Simulation summary

Q: What does r2SCAN+rVV10 give for cubic Y4CuIr3 in Im-3m (remark: doubtful: it includes the strain energy of another functional's geometry)?
A: The excess enthalpy over a mechanical mixture of Pm-3m YIr and Pm-3m YCu is -30.60 meV/atom.